DFT results

r2SCAN gives BeMn$_{2}$S$_{2}$Se (No. 156) (remark: not the ground state) a largest on-site spin moment of 4.434 Bohr magnetons.
MEAM (force field) predicts that Co$_{3}$Fe$_{2}$Ni$_{3}$ (No. 115) (remark: without LO-TO splitting) has a highest phonon wavenumber at q = 0 (without LO–TO splitting) of 301 cm^-1.